| crystal | symmetry | system | experiment | theory | remark | calculated band gap [eV] |
|---|---|---|---|---|---|---|
| SrCuCrS3 | P21/m, monoclinic | spins 90° spiral | - | HSE06 hybrid DFT | - | 1.71 |
| BaSrZn2Sn2 | P-3m1 | -1.6% biaxial strain in the (0001) plane | - | rMS-RPBEl | - | 0.00 |
| Nb4W2CoNi | R-3m, rhombohedral | -1% biaxial strain in the (0001) plane | - | r2SCAN+rVV10 | - | 0.00 |
| C3H9ClPb | P21/m, monoclinic | at 4 GPa | - | HSE06+D3 | - | 5.30 |
| Sn3Br8 | P21/c, monoclinic | - | - | r2SCAN meta-GGA | - | 1.41 |
| HfZr2Se6 | P-31c | +2% biaxial strain in the (0001) plane, other dimensions held | - | HSE12s | - | 1.14 |
| Au2Ge3 | P63/mmc, hexagonal | - | - | HSE06 hybrid DFT | - | 0.00 |
| ZnTiCl6 | Fm-3m, cubic | - | - | vdW-DF | - | 1.40 |
| Zr3NbCN3 | P4/mmm, tetragonal | - | - | DFT-LDA | - | 0.00 |
| LuMn2Sn2 | I4/mmm, tetragonal | - | - | HISS | not the ground state | 0.00 |
| PtRhNiAl3 | P4mm, tetragonal | -2.4% uniaxial strain along [110] | - | r2SCAN+rVV10 | - | 0.00 |
| SiO2 (silica) | I41/amd, tetragonal | -1% uniaxial strain along [100] | unstrained SiO2 (phase not stated): band gap 8.6 eV (bulk) | HSE06 hybrid DFT | - | 7.43 |